{"compound": "wurtzite Zn0.67Mg0.33O with Zr on 4.17% of the cation sites and compensating vacancies on 4.17% of the cation sites", "system": "stress-free, one quasi-random Zn28Mg16Zr2O48 cell, single domain", "method": "GGA-PBEsol", "remark": "not checked against measurements", "elastic stiffness coefficient c11 (Voigt notation) [GPa]": 175, "elastic stiffness coefficient c12 (Voigt notation) [GPa]": 105, "elastic stiffness coefficient c13 (Voigt notation) [GPa]": 91, "elastic stiffness coefficient c33 (Voigt notation) [GPa]": 125, "elastic stiffness coefficient c44 (Voigt notation) [GPa]": 41}
{"compound": "polar orthorhombic (Pca21) Hf0.5Zr0.5O2 with N on 1.56% of the anion sites and F on 1.56% of the anion sites", "system": "stress-free, one Hf16Zr16O62NF SQS, monodomain, 1 = long axis, 3 = polarization direction with fluorite as the nonpolar reference", "method": "r²SCAN", "remark": "not checked against measurements", "elastic stiffness coefficient c11 (Voigt notation) [GPa]": 374, "elastic stiffness coefficient c22 (Voigt notation) [GPa]": 401, "elastic stiffness coefficient c33 (Voigt notation) [GPa]": 399, "elastic stiffness coefficient c23 (Voigt notation) [GPa]": 131, "elastic stiffness coefficient c13 (Voigt notation) [GPa]": 108, "elastic stiffness coefficient c12 (Voigt notation) [GPa]": 142}
{"compound": "bismuth-doped Hf0.5Zr0.5O2 in the polar Pca2_1 phase, Bi on 12.5% of cation sites with compensating V_O on 3.12% of O sites", "system": "stress-free, one Hf14Zr14Bi4O62 SQS, monodomain, 1 = long axis, 3 = polarization direction with fluorite as the nonpolar reference", "method": "r²SCAN+rVV10", "remark": "not checked against measurements", "elastic stiffness coefficient c11 (Voigt notation) [GPa]": 295, "elastic stiffness coefficient c22 (Voigt notation) [GPa]": 325, "elastic stiffness coefficient c33 (Voigt notation) [GPa]": 325, "elastic stiffness coefficient c23 (Voigt notation) [GPa]": 113, "elastic stiffness coefficient c13 (Voigt notation) [GPa]": 93, "elastic stiffness coefficient c12 (Voigt notation) [GPa]": 120}
{"compound": "polar Pca2₁ Hf0.5Zr0.5O2 with cation-site fractions of 12.5% Y and 6.25% W", "system": "stress-free, one Hf13Zr13Y4W2O64 SQS, monodomain, 1 = long axis, 3 = polarization direction with fluorite as the nonpolar reference", "method": "LDA", "remark": "not checked against measurements", "elastic stiffness coefficient c11 (Voigt notation) [GPa]": 359, "elastic stiffness coefficient c22 (Voigt notation) [GPa]": 372, "elastic stiffness coefficient c33 (Voigt notation) [GPa]": 360, "elastic stiffness coefficient c23 (Voigt notation) [GPa]": 128, "elastic stiffness coefficient c13 (Voigt notation) [GPa]": 117, "elastic stiffness coefficient c12 (Voigt notation) [GPa]": 146}
{"compound": "wurtzite-type AlN substituted with zinc on 12.5% of the cation sites and compensating nitrogen vacancies on 4.17% of the nitrogen sites", "system": "zero external stress, random alloy modelled by one Al42Zn6N46 SQS, no domain walls", "method": "r²SCAN", "remark": "not checked against measurements", "elastic stiffness coefficient c11 (Voigt notation) [GPa]": 345, "elastic stiffness coefficient c12 (Voigt notation) [GPa]": 125, "elastic stiffness coefficient c13 (Voigt notation) [GPa]": 99, "elastic stiffness coefficient c33 (Voigt notation) [GPa]": 333, "elastic stiffness coefficient c44 (Voigt notation) [GPa]": 102}
{"compound": "Zr-doped Pca21 HfO2, 25% of cation sites, with (010)-layered dopants occupying adjacent cation planes in sequence", "system": "no applied stress, Hf24Zr8O64 model cell, single-domain crystal, axis convention: 1 the longest axis, 3 parallel to P on the fluorite-referenced branch", "method": "HSE", "remark": "not checked against measurements", "elastic stiffness coefficient c11 (Voigt notation) [GPa]": 378, "elastic stiffness coefficient c22 (Voigt notation) [GPa]": 420, "elastic stiffness coefficient c33 (Voigt notation) [GPa]": 412, "elastic stiffness coefficient c23 (Voigt notation) [GPa]": 133, "elastic stiffness coefficient c13 (Voigt notation) [GPa]": 107, "elastic stiffness coefficient c12 (Voigt notation) [GPa]": 144}
{"compound": "wurtzite BeO with Mg on 50% of the cation sites", "system": "stress-free, one quasi-random Be24Mg24O48 cell, single domain", "method": "r²SCAN+rVV10", "remark": "not checked against measurements", "elastic stiffness coefficient c11 (Voigt notation) [GPa]": 241, "elastic stiffness coefficient c12 (Voigt notation) [GPa]": 117, "elastic stiffness coefficient c13 (Voigt notation) [GPa]": 117, "elastic stiffness coefficient c33 (Voigt notation) [GPa]": 190, "elastic stiffness coefficient c44 (Voigt notation) [GPa]": 92}
{"compound": "polar orthorhombic (Pca21) HfO2 with Zr on 75% of the cation sites, with the dopants filling adjacent cation planes in turn, normal to the polar phase's b axis", "system": "stress-free, Zr24Hf8O64 cell, single domain, axis 1 the long one and 3 along the polarization as counted from fluorite", "method": "GGA-PBEsol", "remark": "not checked against measurements", "elastic stiffness coefficient c11 (Voigt notation) [GPa]": 375, "elastic stiffness coefficient c22 (Voigt notation) [GPa]": 382, "elastic stiffness coefficient c33 (Voigt notation) [GPa]": 370, "elastic stiffness coefficient c23 (Voigt notation) [GPa]": 127, "elastic stiffness coefficient c13 (Voigt notation) [GPa]": 114, "elastic stiffness coefficient c12 (Voigt notation) [GPa]": 149}
{"compound": "yttrium-doped HfO2 in the polar Pca2_1 phase, Y on 12.5% of cation sites with compensating V_O on 3.12% of O sites", "system": "biaxially strained (0%) (001) film, one Hf28Y4O62 special quasi-random supercell, monodomain state, direction 1 the long axis and direction 3 the polar axis, with P measured from fluorite", "method": "LDA", "remark": "not checked against measurements", "elastic stiffness coefficient c11 (Voigt notation) [GPa]": 363, "elastic stiffness coefficient c22 (Voigt notation) [GPa]": 395, "elastic stiffness coefficient c33 (Voigt notation) [GPa]": 397, "elastic stiffness coefficient c23 (Voigt notation) [GPa]": 141, "elastic stiffness coefficient c13 (Voigt notation) [GPa]": 132, "elastic stiffness coefficient c12 (Voigt notation) [GPa]": 160}
{"compound": "dysprosium-doped wurtzite AlN (25% of cation sites)", "system": "zero external stress, random alloy modelled by one Al36Dy12N48 SQS, no domain walls", "method": "r²SCAN+rVV10", "remark": "not checked against measurements", "elastic stiffness coefficient c11 (Voigt notation) [GPa]": 287, "elastic stiffness coefficient c12 (Voigt notation) [GPa]": 133, "elastic stiffness coefficient c13 (Voigt notation) [GPa]": 119, "elastic stiffness coefficient c33 (Voigt notation) [GPa]": 268, "elastic stiffness coefficient c44 (Voigt notation) [GPa]": 85}
{"compound": "wurtzite Al0.75Sc0.25N co-doped with Mg (4.17% of cation sites) and Hf (4.17% of cation sites)", "system": "zero external stress, random alloy modelled by one Al32Sc12Hf2Mg2N48 SQS, no domain walls", "method": "r²SCAN", "remark": "not checked against measurements", "elastic stiffness coefficient c11 (Voigt notation) [GPa]": 313, "elastic stiffness coefficient c12 (Voigt notation) [GPa]": 143, "elastic stiffness coefficient c13 (Voigt notation) [GPa]": 128, "elastic stiffness coefficient c33 (Voigt notation) [GPa]": 228, "elastic stiffness coefficient c44 (Voigt notation) [GPa]": 101}
{"compound": "wurtzite AlN", "system": "(0001) film at -2% biaxial strain, single domain", "method": "r²SCAN", "remark": "not checked against measurements", "elastic stiffness coefficient c11 (Voigt notation) [GPa]": 447, "elastic stiffness coefficient c12 (Voigt notation) [GPa]": 169, "elastic stiffness coefficient c13 (Voigt notation) [GPa]": 108, "elastic stiffness coefficient c33 (Voigt notation) [GPa]": 443, "elastic stiffness coefficient c44 (Voigt notation) [GPa]": 115}
{"compound": "boron-doped wurtzite Al0.75Sc0.25N (4.17% of cation sites)", "system": "zero external stress, random alloy modelled by one Al34Sc12B2N48 SQS, no domain walls", "method": "LDA", "remark": "not checked against measurements", "elastic stiffness coefficient c11 (Voigt notation) [GPa]": 330, "elastic stiffness coefficient c12 (Voigt notation) [GPa]": 159, "elastic stiffness coefficient c13 (Voigt notation) [GPa]": 139, "elastic stiffness coefficient c33 (Voigt notation) [GPa]": 232, "elastic stiffness coefficient c44 (Voigt notation) [GPa]": 105}
{"compound": "wurtzite Zn0.67Mg0.33O with uncompensated vacancies on 6.25% of the O sites", "system": "stress-free, one quasi-random Zn32Mg16O45 cell, single domain", "method": "HSE", "remark": "not checked against measurements", "elastic stiffness coefficient c11 (Voigt notation) [GPa]": 193, "elastic stiffness coefficient c12 (Voigt notation) [GPa]": 97, "elastic stiffness coefficient c13 (Voigt notation) [GPa]": 84, "elastic stiffness coefficient c33 (Voigt notation) [GPa]": 176, "elastic stiffness coefficient c44 (Voigt notation) [GPa]": 48}
{"compound": "polar orthorhombic (Pca21) HfO2 with Ce on 12.5% of the cation sites", "system": "stress-free, one quasi-random Hf28Ce4O64 cell, single domain, axis 1 the long one and 3 along the polarization as counted from fluorite", "method": "LDA", "remark": "not checked against measurements", "elastic stiffness coefficient c11 (Voigt notation) [GPa]": 396, "elastic stiffness coefficient c22 (Voigt notation) [GPa]": 401, "elastic stiffness coefficient c33 (Voigt notation) [GPa]": 391, "elastic stiffness coefficient c23 (Voigt notation) [GPa]": 147, "elastic stiffness coefficient c13 (Voigt notation) [GPa]": 140, "elastic stiffness coefficient c12 (Voigt notation) [GPa]": 167}
{"compound": "yttrium-doped Hf0.5Zr0.5O2 in the polar Pca2_1 phase, Y on 12.5% of cation sites with compensating V_O on 3.12% of O sites", "system": "biaxially strained (-2%) (111) film, one Hf14Zr14Y4O62 special quasi-random supercell, monodomain state, direction 1 the long axis and direction 3 the polar axis, with P measured from fluorite", "method": "r²SCAN", "remark": "not checked against measurements", "elastic stiffness coefficient c11 (Voigt notation) [GPa]": 368, "elastic stiffness coefficient c22 (Voigt notation) [GPa]": 399, "elastic stiffness coefficient c33 (Voigt notation) [GPa]": 403, "elastic stiffness coefficient c23 (Voigt notation) [GPa]": 143, "elastic stiffness coefficient c13 (Voigt notation) [GPa]": 132, "elastic stiffness coefficient c12 (Voigt notation) [GPa]": 157}
{"compound": "wurtzite Al0.67Sc0.33N with Mg on 8.33% of the cation sites and Si on 8.33% of the cation sites", "system": "stress-free, one quasi-random Al24Sc16Si4Mg4N48 cell, single domain", "method": "HSE", "remark": "not checked against measurements", "elastic stiffness coefficient c11 (Voigt notation) [GPa]": 300, "elastic stiffness coefficient c12 (Voigt notation) [GPa]": 143, "elastic stiffness coefficient c13 (Voigt notation) [GPa]": 130, "elastic stiffness coefficient c33 (Voigt notation) [GPa]": 192, "elastic stiffness coefficient c44 (Voigt notation) [GPa]": 100}
{"compound": "gallium-doped Hf0.5Zr0.5O2 in the polar Pca2_1 phase, Ga on 12.5% of cation sites with compensating V_O on 3.12% of O sites", "system": "biaxially strained (-2%) (001) film, one Hf14Zr14Ga4O62 special quasi-random supercell, monodomain state, direction 1 the long axis and direction 3 the polar axis, with P measured from fluorite", "method": "LDA", "remark": "not checked against measurements", "elastic stiffness coefficient c11 (Voigt notation) [GPa]": 375, "elastic stiffness coefficient c22 (Voigt notation) [GPa]": 346, "elastic stiffness coefficient c33 (Voigt notation) [GPa]": 381, "elastic stiffness coefficient c23 (Voigt notation) [GPa]": 127, "elastic stiffness coefficient c13 (Voigt notation) [GPa]": 107, "elastic stiffness coefficient c12 (Voigt notation) [GPa]": 162}
{"compound": "ZrO2 in space group Pca2₁ (No. 29)", "system": "(001)-oriented film, ε = +3% (biaxial), monodomain, x1 along the long cell axis, x3 along P referenced to fluorite", "method": "r²SCAN+rVV10", "remark": "not checked against measurements", "elastic stiffness coefficient c11 (Voigt notation) [GPa]": 168, "elastic stiffness coefficient c22 (Voigt notation) [GPa]": 341, "elastic stiffness coefficient c33 (Voigt notation) [GPa]": 328, "elastic stiffness coefficient c23 (Voigt notation) [GPa]": 99, "elastic stiffness coefficient c13 (Voigt notation) [GPa]": 45, "elastic stiffness coefficient c12 (Voigt notation) [GPa]": 30}
{"compound": "polar orthorhombic (space group No. 29) ZrO2 co-substituted with Gd (12.5% of cation sites) and Ge (6.25% of cation sites) plus compensating O-site vacancies (3.12% of O sites)", "system": "stress-free, one Zr26Gd4Ge2O62 SQS, monodomain, 1 = long axis, 3 = polarization direction with fluorite as the nonpolar reference", "method": "r²SCAN", "remark": "not checked against measurements; the polar phase is strongly distorted", "elastic stiffness coefficient c11 (Voigt notation) [GPa]": 278, "elastic stiffness coefficient c22 (Voigt notation) [GPa]": 355, "elastic stiffness coefficient c33 (Voigt notation) [GPa]": 343, "elastic stiffness coefficient c23 (Voigt notation) [GPa]": 115, "elastic stiffness coefficient c13 (Voigt notation) [GPa]": 92, "elastic stiffness coefficient c12 (Voigt notation) [GPa]": 111}
{"compound": "beryllium-doped wurtzite ZnO (8.33% of cation sites)", "system": "(0001) film, εxx = εyy = 0%, single SQS cell (Zn44Be4O48), single ferroelectric domain", "method": "LDA", "remark": "not checked against measurements", "elastic stiffness coefficient c11 (Voigt notation) [GPa]": 230, "elastic stiffness coefficient c12 (Voigt notation) [GPa]": 138, "elastic stiffness coefficient c13 (Voigt notation) [GPa]": 123, "elastic stiffness coefficient c33 (Voigt notation) [GPa]": 250, "elastic stiffness coefficient c44 (Voigt notation) [GPa]": 42}
{"compound": "wurtzite GaN co-doped with Ca (16.7% of cation sites) and Ge (16.7% of cation sites)", "system": "zero external stress, random alloy modelled by one Ga32Ca8Ge8N48 SQS, no domain walls", "method": "r²SCAN+rVV10", "remark": "not checked against measurements", "elastic stiffness coefficient c11 (Voigt notation) [GPa]": 274, "elastic stiffness coefficient c12 (Voigt notation) [GPa]": 123, "elastic stiffness coefficient c13 (Voigt notation) [GPa]": 99, "elastic stiffness coefficient c33 (Voigt notation) [GPa]": 281, "elastic stiffness coefficient c44 (Voigt notation) [GPa]": 73}
{"compound": "polar orthorhombic (Pca21) HfO2 with Lu on 6.25% of the cation sites and Nb on 6.25% of the cation sites", "system": "stress-free, one quasi-random Hf28Lu2Nb2O64 cell, single domain, axis 1 the long one and 3 along the polarization as counted from fluorite", "method": "r²SCAN+rVV10", "remark": "not checked against measurements", "elastic stiffness coefficient c11 (Voigt notation) [GPa]": 396, "elastic stiffness coefficient c22 (Voigt notation) [GPa]": 409, "elastic stiffness coefficient c33 (Voigt notation) [GPa]": 397, "elastic stiffness coefficient c23 (Voigt notation) [GPa]": 132, "elastic stiffness coefficient c13 (Voigt notation) [GPa]": 116, "elastic stiffness coefficient c12 (Voigt notation) [GPa]": 152}
{"compound": "wurtzite AlN co-doped with Zn (8.33% of cation sites) and Ti (8.33% of cation sites)", "system": "zero external stress, random alloy modelled by one Al40Zn4Ti4N48 SQS, no domain walls", "method": "GGA-PBEsol", "remark": "not checked against measurements", "elastic stiffness coefficient c11 (Voigt notation) [GPa]": 347, "elastic stiffness coefficient c12 (Voigt notation) [GPa]": 140, "elastic stiffness coefficient c13 (Voigt notation) [GPa]": 115, "elastic stiffness coefficient c33 (Voigt notation) [GPa]": 304, "elastic stiffness coefficient c44 (Voigt notation) [GPa]": 100}
{"compound": "thulium-doped Hf0.5Zr0.5O2 in the polar Pca2_1 phase, Tm on 18.8% of cation sites with compensating V_O on 4.69% of O sites", "system": "stress-free, one Hf13Zr13Tm6O61 SQS, monodomain, 1 = long axis, 3 = polarization direction with fluorite as the nonpolar reference", "method": "LDA", "remark": "not checked against measurements; the polar phase is strongly distorted", "elastic stiffness coefficient c11 (Voigt notation) [GPa]": 349, "elastic stiffness coefficient c22 (Voigt notation) [GPa]": 399, "elastic stiffness coefficient c33 (Voigt notation) [GPa]": 399, "elastic stiffness coefficient c23 (Voigt notation) [GPa]": 145, "elastic stiffness coefficient c13 (Voigt notation) [GPa]": 133, "elastic stiffness coefficient c12 (Voigt notation) [GPa]": 148}
{"compound": "polar orthorhombic (Pca21) HfO2", "system": "(101) film at +1% biaxial strain, single domain, axis 1 the long one and 3 along the polarization as counted from fluorite", "method": "r²SCAN+rVV10", "remark": "not checked against measurements", "elastic stiffness coefficient c11 (Voigt notation) [GPa]": 386, "elastic stiffness coefficient c22 (Voigt notation) [GPa]": 419, "elastic stiffness coefficient c33 (Voigt notation) [GPa]": 404, "elastic stiffness coefficient c23 (Voigt notation) [GPa]": 129, "elastic stiffness coefficient c13 (Voigt notation) [GPa]": 109, "elastic stiffness coefficient c12 (Voigt notation) [GPa]": 141}
{"compound": "strontium-doped ZrO2 in the polar Pca2_1 phase, Sr on 3.12% of cation sites with compensating V_O on 1.56% of O sites", "system": "stress-free, one Zr31SrO63 SQS, monodomain, 1 = long axis, 3 = polarization direction with fluorite as the nonpolar reference", "method": "r²SCAN+rVV10", "remark": "not checked against measurements", "elastic stiffness coefficient c11 (Voigt notation) [GPa]": 359, "elastic stiffness coefficient c22 (Voigt notation) [GPa]": 362, "elastic stiffness coefficient c33 (Voigt notation) [GPa]": 358, "elastic stiffness coefficient c23 (Voigt notation) [GPa]": 119, "elastic stiffness coefficient c13 (Voigt notation) [GPa]": 109, "elastic stiffness coefficient c12 (Voigt notation) [GPa]": 140}
{"compound": "polar orthorhombic (Pca21) Hf0.5Zr0.5O2 with Gd on 3.12% of the cation sites, Ga on 3.12% of the cation sites and compensating vacancies on 1.56% of the O sites", "system": "stress-free, one quasi-random Hf15Zr15GdGaO63 cell, single domain, axis 1 the long one and 3 along the polarization as counted from fluorite", "method": "GGA-PBEsol", "remark": "not checked against measurements", "elastic stiffness coefficient c11 (Voigt notation) [GPa]": 345, "elastic stiffness coefficient c22 (Voigt notation) [GPa]": 380, "elastic stiffness coefficient c33 (Voigt notation) [GPa]": 375, "elastic stiffness coefficient c23 (Voigt notation) [GPa]": 130, "elastic stiffness coefficient c13 (Voigt notation) [GPa]": 112, "elastic stiffness coefficient c12 (Voigt notation) [GPa]": 145}
{"compound": "wurtzite GaN with In on 41.7% of the cation sites", "system": "stress-free, one quasi-random Ga28In20N48 cell, single domain", "method": "r²SCAN+rVV10", "remark": "not checked against measurements", "elastic stiffness coefficient c11 (Voigt notation) [GPa]": 290, "elastic stiffness coefficient c12 (Voigt notation) [GPa]": 125, "elastic stiffness coefficient c13 (Voigt notation) [GPa]": 100, "elastic stiffness coefficient c33 (Voigt notation) [GPa]": 314, "elastic stiffness coefficient c44 (Voigt notation) [GPa]": 72}
{"compound": "titanium-doped Hf0.5Zr0.5O2 in the polar Pca2_1 phase, Ti on 6.25% of cation sites", "system": "biaxially strained (-3%) (111) film, one Hf15Zr15Ti2O64 special quasi-random supercell, monodomain state, direction 1 the long axis and direction 3 the polar axis, with P measured from fluorite", "method": "r²SCAN+rVV10", "remark": "not checked against measurements", "elastic stiffness coefficient c11 (Voigt notation) [GPa]": 456, "elastic stiffness coefficient c22 (Voigt notation) [GPa]": 418, "elastic stiffness coefficient c33 (Voigt notation) [GPa]": 380, "elastic stiffness coefficient c23 (Voigt notation) [GPa]": 137, "elastic stiffness coefficient c13 (Voigt notation) [GPa]": 142, "elastic stiffness coefficient c12 (Voigt notation) [GPa]": 193}
{"compound": "wurtzite GaN co-doped with Mg (33.3% of cation sites) and Ta (16.7% of cation sites)", "system": "zero external stress, random alloy modelled by one Ga24Mg16Ta8N48 SQS, no domain walls", "method": "HSE", "remark": "not checked against measurements", "elastic stiffness coefficient c11 (Voigt notation) [GPa]": 262, "elastic stiffness coefficient c12 (Voigt notation) [GPa]": 116, "elastic stiffness coefficient c13 (Voigt notation) [GPa]": 96, "elastic stiffness coefficient c33 (Voigt notation) [GPa]": 199, "elastic stiffness coefficient c44 (Voigt notation) [GPa]": 77}
{"compound": "polar Pca2₁ Hf0.5Zr0.5O2 with cation-site fractions of 6.25% La and 6.25% Ta", "system": "biaxially strained (-2%) (001) film, one Hf14Zr14La2Ta2O64 special quasi-random supercell, monodomain state, direction 1 the long axis and direction 3 the polar axis, with P measured from fluorite", "method": "r²SCAN", "remark": "not checked against measurements", "elastic stiffness coefficient c11 (Voigt notation) [GPa]": 416, "elastic stiffness coefficient c22 (Voigt notation) [GPa]": 402, "elastic stiffness coefficient c33 (Voigt notation) [GPa]": 406, "elastic stiffness coefficient c23 (Voigt notation) [GPa]": 153, "elastic stiffness coefficient c13 (Voigt notation) [GPa]": 137, "elastic stiffness coefficient c12 (Voigt notation) [GPa]": 185}